DFT results

a 5-atom Co cluster on bare wurtzite ZnO(10-10), unreacted with the surface / rev-vdW-DF2 (remark: the same calculation in r2SCAN+rVV10 missed its lab check; rests on an intact structure that is metastable against reacting with the surface) / heaped or upright minus flat-lying energy difference -0.38 eV
Nb_3 cluster on low-cristobalite SiO2(101) with 4.9 single silanol groups per square nanometre, not reacted with the substrate / rev-vdW-DF2 (remark: the same calculation in r2SCAN+rVV10 missed its lab check; may include a change of the surface itself; rests on an intact structure that is metastable against reacting with the surface) / heaped or upright minus flat-lying energy difference 0.57 eV